Computed values

ωB97M-V/SMD//B3LYP-D4 gives the second transition state in the aqueous cleavage of the Hf-O bond of Hf(OH)3-OHf(OH)3 (a cluster model of HfO2) by HF (2 further explicit waters, etchant at 1 mol/L, a path on which the metal first binds the new group; at this point: Hf-O breaks) a Wiberg bond order between the central Hf and the leaving O of 0.04, a net atomic charge of the hafnium centre from intrinsic atomic orbitals of 1.84 e and an IAO charge q(O) of the leaving atom of -0.88 e.
optB88-vdW//rev-vdW-DF2 gives the reaction Rh(C2H4)2(acac)* + O* → Rh(CH3C(O)CHC(CH2)O)(C2H4)2* + OH* on Rh(211) precovered with 7.9 O per nm² (1.78 nm² cell, acac: acetylacetonate) (remark: the same calculation in rev-vdW-DF2 missed its lab check on clean surfaces' barriers; the surface itself rearranges; the layer rearranges into a higher form than its reference, and a lower one may exist; the barrier may be too high, as the path starts above the reactants' lowest state) a reaction barrier referenced to the separately adsorbed reactants of 1.72 eV.
r²SCAN on HSE06 geometries predicts that the aluminum–hydrogen complex (Al(Mg)–H(i)) in rocksalt MgO (charge +1, spin 1/2, about Cs symmetry, nucleus: O with 1 Al at 1.89 Å, 1 H at 1.98 Å and 5 Mg at 2.07 to 2.43 Å, 1.98 Å from the atom with the most spin) (remark: this charge is never the stable one; in a test radical the isotropic part was over 25% off the all-electron value) has a Fermi contact hyperfine coupling a_iso of ¹⁷O of -91.2 MHz and an A_dip(¹⁷O) (A∥ = A_iso + 2A_dip) of -17.1 MHz.
PBEsol on r²SCAN geometries predicts that a hafnium-for-zirconium substitution (HfZr) in ZrN [Fm-3m] (chemical-potential range limited by precipitation of the pure elements or by vacancies forming spontaneously, without other compounds as competing phases) (remark: not checked against measurements) has a solution energy of Hf under Zr-rich conditions, relative to bulk Hf of -0.38 eV and a solution energy of Hf under N-rich conditions, relative to bulk Hf of -3.36 eV.
HISS predicts that the vacancy–vacancy complex (VHf–VO) in monoclinic HfO2 (O sublattice position coordinated by 3 Hf atoms, mean separation 2.08 Å, total spin magnetization 1 μB (charge state +1), 0 μB (charge state 0)) (remark: other motions may carry the capture; such barriers missed their lab check, and real ones can be far lower) has a ΔE_b for e⁻ capture (Marcus), initial charge state +1 of 1.19 eV.
hybrid DFT (HSE06) gives an iridium-for-tungsten substitution (IrW) in WO3 [P21/c] (remark: spin-orbit coupling matters here, and is left out; less sure for a partly filled d or f shell; a charge may not be stable; the host's gap is unsure) a (+2/+3) defect level above the top of the valence band of 0.15 eV, a (+2/+3) defect level below the bottom of the conduction band of 3.01 eV, a (+1/+2) defect level above the top of the valence band of 0.83 eV, a (+1/+2) defect level below the bottom of the conduction band of 2.33 eV, a (0/+1) defect level above the top of the valence band of 0.87 eV and a (0/+1) defect level below the bottom of the conduction band of 2.30 eV.
r²SCAN+rVV10 predicts that the reaction O-H* + In(NMe2)3 → O-In(NMe2)2* + HNMe2 (first ligand exchange) on InGaZnO4 (amorphous, OH coverage 6.9 nm⁻²) (simulation cell of area 1.16 nm²) (remark: one patch of a glass that a learned potential made; charges from the smooth valence density) has a net Bader charge of the reacting H at the TS of 0.60 e, a net Bader charge of the reacting In at the TS of 1.67 e and a net Bader charge of the reacting N at the TS of -1.20 e.
CCSD(T)//ωB97X-D3(BJ) gives the gas-phase dissociative electron attachment e⁻ + MoCl2(PMe3) → MoCl2⁻ + PMe3 (remark: not checked against measurements) a 0 K thermochemical limit for the reaction of -0.64 eV.